DFT results

formula	symmetry	case	method	remark	result
YGa2AlN4	Pmm2	-	r²SCAN	-	mean electron effective mass 0.23 electron masses
Cu2InRh3	P4/mmm	-	HSE12s	-	density of states within about 0.2 eV of the Fermi level 0.508 states/eV per atom; spin polarisation near the Fermi level -18.61 %; largest spin moment on one atom 1.020 μB
FeCu2Ga4	I4/mmm	-	HSE	doubtful: a missing or small moment may come from starting with too little spin, or none	formation energy 0.1 eV per atom
Hf3NTa	Pm-3m	-	DFT-LDA	-	formation energy -0.9 eV per atom
Hg2AsI2	P-1	-	HSE06+D3(BJ)	doubtful	mean electron effective mass 0.36 electron masses
CuLa2Pt	Amm2	(100)-plane biaxial strain: -2.4%	MACE-MPA-0 (machine-learned potential)	without LO-TO splitting	highest zone-center phonon frequency 123 cm⁻¹
SiZn5	P-62m	-	GGA-PBEsol	-	resistivity times mean free path, ρλ (along c) 6.416 10⁻¹⁶ Ω m²
AlCaSiZn2	I-4m2	-	HSE	-	formation energy -0.2 eV per atom
ordered W0.5Mo0.5Ru3	P-6m2	-	HSEsol	-	volume 14 Å³ per atom
BiO2SSc	P4mm	-	DFT-LDA	-	elastic constant C13 79.22 GPa; elastic constant C33 123.2 GPa; elastic constant C44 8.53 GPa; Poisson's ratio (Hill average) 0.385
ordered In0.8Ga0.2As	I-4	-	r²SCAN	-	density 5.508 g/cm³; mean distance to the nearest neighbour 2.552 Å; lattice constant a 9.512 Å; lattice constant c 6.022 Å; mean distance from the As site to its 4 nearest neighbours 2.608 Å
O3PbW	Pm-3m	-	RPA@r2SCAN	-	formation energy -1.6 eV per atom
Cd2S3Se3Zn4	P3m1	-	HSE	-	calculated band gap 1.7 eV
CCa2Cu2Ge2	C2/m	-	r²SCAN	-	density of states within about 0.2 eV of the Fermi level 0.436 states/eV per atom
Hf2V3Pt	R-3m	-	HSE	-	bulk modulus 194 GPa
Ga3Mn2Ru	P4/mmm	-	PBEsol+DMFT	-	calculated band gap 0.0 eV
AlBrCs2F5Na	I4mm	-	HSE	doubtful: it includes the strain energy of another functional's geometry	energy of mixing from Cs2NaAlF6 and Cs2NaAlBr6 in the Fm-3m structure 62.17 meV/atom
ordered In0.25Al0.75P	P-4m2	under 0.5 GPa	GW (G₀W₀@HSE06)	-	calculated smallest direct gap 2.586 eV
B1 OSr	-	uniaxially strained by +0.75% along [001]	r²SCAN	-	lowest optical phonon at the zone centre (negative if imaginary) 199.4 cm⁻¹
Mg3Zn3S4Se2	P4mm	on the lattice of Mg3Cd3S4Se2	r²SCAN	-	mean distance to the nearest neighbour 2.551 Å; mean distance from the Zn site to its 6 nearest neighbours 2.684 Å
Al2Ru3Si	Cmmm	-	GGA-PBEsol	-	lowest optical phonon at the zone centre (negative if imaginary) 140.7 cm⁻¹
CaPbSe2	R-3m	-	r²SCAN	-	formation energy -1.5 eV per atom
BaNi3	R-3m	uniaxially strained by -2% along [0001]	PET-OMat-S (machine-learned potential)	-	volume 19 Å³ per atom
MgCd4SeTe4	Imm2	on the lattice of MgZn4SeTe4	B3PW91	-	calculated smallest direct gap 2.490 eV